Simulation summary

Formula	Space group	System	Theory	Remark	Effective mass of electrons [mₑ]
ordered CuIn0.5Ga0.5O2	R-3m, No. 166	1/1 superlattice	DFT (PBEsol)	-	0.47
Zn3Cd3SeSTe4	P1, No. 1	2/2 superlattice	r2SCAN meta-GGA	-	0.12
ordered Cs0.5K0.5VN2	F-43m, No. 216	-	DFT (PBEsol)	-	0.20
ordered In0.25Al0.5Ga0.25As0.25P0.25Sb0.5	P1, No. 1	2/2 superlattice	DFT (PBEsol)	doubtful	0.07
SnZnAsP	I2_12_12_1, No. 24	1/1 superlattice	mBEEF	-	0.06
ZrSeS	P2/m, No. 10	-	rev-vdW-DF2	-	0.41
MgCaRbCsSb2	Pm, No. 6	2/2 superlattice	DFT (PBEsol)	-	0.17
KCsCAs2	Cm, No. 8	3/3 superlattice	DFT-LDA	doubtful	1.22
PNCl2	Cmc21	-	GLLB-SC	-	2.06
LuCsTe2	R-3m, No. 166	-	HSE06 hybrid DFT	-	0.41
beta-CuCNS	R3m, No. 160	-	HSE06 hybrid DFT	-	0.51
RbCs2Cu3P2	R-3m	-	r2SCAN meta-GGA	-	0.52
ordered SrAgBiSe1.5S1.5	P-1, No. 2	2/2 superlattice	DFT-LDA	-	0.26
chalcopyrite SnZnAs2	-	-	r2SCAN meta-GGA	-	0.02
Bi2VSbO8	I-4	1 + 1 superlattice	DFT-LDA	-	2.66
ordered Hf0.5Zr0.5O2	P2_1, No. 4	2/2 superlattice	HLE17	-	2.32
LuScH2Br4	P-6m2	1 + 1 superlattice	vdW-DF-C09	doubtful	2.14
Al2AuAgS4	P3m1, No. 156	1/1 superlattice	DFT (PBEsol)	-	0.33
MgGeSbAs	I2_12_12_1, No. 24	3/3 superlattice	DFT (PBEsol)	-	0.05
Al2SeSCl2	Pm	-	vdW-DF	-	0.39
O1-NiO2	P-3m1	-	LDA+U	-	0.68
SrSbO2Cl	P2_1/m, No. 11	-	HSE06 hybrid DFT	-	0.89
B2AsP	Pmc21	-	r2SCAN meta-GGA	-	0.29
CuPN2	I-42d	-	HSE06 hybrid DFT	-	0.38
fergusonite NbYO4	-	-	DFT (PBEsol)	doubtful	1.33
ordered NaSr0.5Ca0.5Sb	P-4m2, No. 115	4/4 superlattice	HSE06 hybrid DFT	doubtful	0.57
ordered Ba0.5Sr0.5MgO4	C2, No. 5	1/1 superlattice	HSE06 hybrid DFT	-	1.26
ordered Cs0.5Rb0.5AgCdSe2	P-4m2, No. 115	2/2 superlattice	HSE06 hybrid DFT	-	0.20
Ca2MoSeO8	P2/c	2 + 2 superlattice	SG4	-	3.14
Cs2BiSbTe4	Pm	1 + 1 superlattice	DFT (PBEsol)	-	0.14
ordered CsPbAs0.5P0.5	R3m, No. 160	1/1 superlattice	LAK	-	0.67
ordered Ba0.5Ca0.5Mg2Sb2	Cmmm, No. 65	1/1 superlattice	r²SCAN+D3(BJ)	doubtful	0.27